First-principles data

With r2SCAN, we obtain for tetragonal AlPt₂SbZr₂ (I-42d) (at 600 K) a wavenumber below which modes carry 50% of the heat in a polycrystal with 100 nm grains of 65 1/cm and a wavenumber below which modes carry 90% of the heat in a polycrystal with 100 nm grains of 124 1/cm. Calculations on orthorhombic CrLaSe₃ (Pnma) with r2SCAN yield a hull distance of 0.0 meV per atom, an E_coh per atom of 4.60 eV/atom and a ρ_calc of 6.23 g/cm³.